Computed values

rutile stannic oxide in P42/mnm, no. 136, +1.5% biaxial strain in the (001) plane by DFT-PBE → calculated smallest direct gap 0.527 eV; vs lab value: SnO2 (P42/mnm): band gap 3.6 eV (n-type)
NbFeSb in F-43m by DFT-PBEsol → lowest Γ-point phonon frequency excluding acoustic modes (imaginary reported as negative) 211.4 1/cm, optical birefringence (extraordinary minus ordinary) 0.000
CoFeSe2 in P-4m2, no. 115 by r²SCAN+rVV10 → calculated bandgap 0.00 eV
Fe3NiN in Pm-3m, at 4.5 GPa by DFT-PBEsol → V/N 9.9 Å³/atom